Simulation summary

## Cd₃SeTe₂ [C222, #21], As atom occupying a Te lattice site (site 2 of 3), doped with 12.5% arsenic
LDA results
remark: doubtful
net spin magnetic moment per cell: 0.207 μB
maximum local spin moment: 0.086 μB

## CoTeBr [Pmmn, #59], neutral vacancy on the Br sublattice, vs. pure elements, 24 atoms/cell
HSE06 results
remark: doubtful: it includes the strain energy of another functional's geometry
E_form: 1.17 eV